Within PBEsol on r²SCAN+rVV10 geometries, a free-standing HfO₂ slab (parent phase: polar orthorhombic Pca21, orientation: (100), cation layers: 6) (Ps ∥ c, 1×2 supercell, clean faces, 1 Ce-for-Hf substitution(s) per 51 Å², located in the surface cation layer) (remark: the same calculation in r2SCAN+rVV10 missed its lab check; includes a lasting rearrangement of the host) is found to have a Ce segregation energy relative to the film centre, negative when favourable of -0.998 eV per Ce.